Simulation summary

Compound & Method & Remark & Segregation energy E_seg with respect to the same type of site at a depth of 5.7 Å (negative if this site is favoured) [eV] \\
\hline
single Mg_Al defect 2.9 Å beneath the Al-terminated NiAl(100) surface & BEEF-vdW on rescaled rev-vdW-DF2 geometries & the same calculation in rev-vdW-DF2 missed its lab check on pure metals & -0.19 \\